Simulation summary

formula & symmetry & case & functional & work function Φ [eV] \\
\hline
(001)-oriented Ni$_{2}$FeSe$_{4}$ surface & C2/m & outermost layer half a layer of Ni, subsurface Se & r2SCAN & 5.4 \\